We ran DFT-r2SCAN on grain-boundary diffusion of Zn along the (11-21)[1-100] symmetric tilt boundary of hcp Ru (remark: this method missed its lab check) and found that its E_seg relative to the most stable bulk Ru site (negative = bound) is -0.60 eV.